Calculated properties

Calculations on NASICON-type sodium titanium phosphate with HSE06 hybrid DFT yield a theoretical E_gap of 4.32 eV.
With r²SCAN+rVV10, we obtain for a (10-1)-oriented Cu2CdGeTeSe3 surface in Cm (remark: may be polar) a surface energy per unit area of 0.56 J/m2.
With G0W0 from r²SCAN, we obtain for Na3La(O2)3 in P1 (gap: G0W0) a theoretical G0W0 direct quasiparticle gap of 6.45 eV.
Calculations on BiSc3Ge6Te12 in P-1 with r2SCAN meta-GGA yield a magnetic moment of 0.00 Bohr magnetons per atom.
Calculations on Cs2LiAlAs2 in Ibam with optB86b-vdW yield a magnetic moment of 0.00 Bohr magnetons per atom.
Calculations on C40 vanadium disilicide in P6_222 with r2SCAN meta-GGA (remark: the magnetic order is undecided) yield a max. atomic moment of 0.18 μB, a saturation magnetisation μ_0M_s of 0.06 T, an absolute spin polarisation at the Fermi level of 16 % and an energy change from FM to the most stable non-FM ordering of 1 meV per magnetic atom.
With r2SCAN meta-GGA, we obtain for a (201)-oriented Hf2TaGe2 surface in P4/mbm a workfunction of 4.34 eV.
With HSE06 hybrid DFT, we obtain for Sr10As2Se7 in C2/m a theoretical minimum direct band gap of 1.02 eV and a bandgap calculated with spin–orbit coupling (SOC) of 0.99 eV.
Calculations on the (10-10) surface of Ni6Ge2B in P-62m (no spin) with r2SCAN meta-GGA yield a surface energy per unit area of 1.80 J/m2.
With r2SCAN meta-GGA, we obtain for the (01-12) surface of MgHfN2 in P3m1 a surface energy per unit area of 1.64 J/m2.
With r2SCAN meta-GGA, we obtain for SrO (strontium oxide) in P6_3/mmc a self-trapping energy E_ST of a hole of 0.61 eV and an energy of the self-trapped hole level above the valence band maximum of 1.56 eV.
With r2SCAN meta-GGA, we obtain for the (131) facet of TiGe2 (titanium digermanide) in Cmcm a ΔE_ads of undissociated H2 at the r²SCAN level of -0.40 eV.
Calculations on a P-for-S substitution (P_S) in (C2H6)(S12) in R-3m with r²SCAN+rVV10, against HSE06's band edges yield an E_C − E_D of 2.53 eV, an acceptor CTL w.r.t. VBM of 2.19 eV, a depth ΔE of the deepest defect level from the closer of E_c and E_v of 1.07 eV, an acceptor-related emission peak energy of 2.00 eV and a classical energy barrier to non-radiative capture at the defect of 5.27 eV.
With r²SCAN+U+rVV10, we obtain for the (110) facet of Li2Mo2O7 (lithium dimolybdate) in P-1 (remark: perhaps lowered by a distortion) a surface energy per unit area of 0.48 J/m2.
Calculations on a (111)-oriented Rb2LiCuSeS surface in Pmm2 with r²SCAN+rVV10 (remark: a learned potential puts a cut that couldn't be used 0.09 J/m² lower) yield a semilocal ionisation potential IP = E_vac − E_V of 3.10 eV and a semilocal EA of 1.78 eV.
Calculations on HfTcRhIn in F-43m with r2SCAN meta-GGA yield a formation energy from the elements of -0.49 eV per atom.